Computed values

We ran SevenNet-0 (machine-learned potential) on the (010) surface of ScPdAg (space group Cmcm) (13.7 Å film) and found that its surface energy γ is 1.26 J m-2.

We ran DFT (r2SCAN) on an Ir₂Ni₃(10-11) slab (space group R-3m) (4.5 Å film) and found that its surface energy γ is 2.67 J m-2.

When the (11-20) surface of Mg6Pd2Cu (space group P-3m1) (6.9 Å film) is calculated with DFT (r2SCAN), the surface energy γ is 0.94 J m-2.

When a SrRuSi₃(100) slab (space group I4mm) (8.4 Å film) is calculated with hybrid DFT (HSE06) (remark: doubtful: it includes the strain energy of another functional's geometry), the surface energy γ is 1.05 J m-2.

When a FeCo₄Ni₄(001) slab (space group I4/mmm) (6.9 Å film) is calculated with EAM (force field), the surface energy γ is 1.94 J m-2.

When a Sc₄PtCu₂Ga(10-10) slab (space group R-3m) (5.3 Å film) is calculated with r²SCAN+SOC (remark: doubtful: it includes the strain energy of another functional's geometry), the surface energy γ is 1.56 J m-2.

When a Zn₂In₃(100) slab (space group P4/mbm) (7.2 Å film) is calculated with MACE-MPA-0 (machine-learned potential), the surface energy γ is 0.40 J m-2.

We ran vdW-DF-C09 on an Ag₃O₄(010) slab (space group P2₁/c) (13.8 Å film) and found that its surface energy γ is 1.21 J m-2.